r2SCAN predicts that Pd2PrSi (Pnma, no. 62) has an average QTAIM charge of Pr of 1.59 e, an average QTAIM charge of Pd of -0.78 e and an average QTAIM charge of Si of -0.02 e. r2SCAN+U+rVV10 gives MnCl4 (P2/c) an average QTAIM charge of Mn of 1.63 e and an average QTAIM charge of Cl of -0.41 e. r2SCAN gives CuY3N (Cmcm, no. 63) an average QTAIM charge of Y of 1.40 e, an average QTAIM charge of Cu of -2.15 e and an average QTAIM charge of N of -2.05 e. r2SCAN+U predicts that CrMnLa2O6 (P2_1/c, no. 14) has an average QTAIM charge of La of 2.15 e, an average QTAIM charge of Mn of 1.83 e, an average QTAIM charge of Cr of 1.84 e and an average QTAIM charge of O of -1.33 e.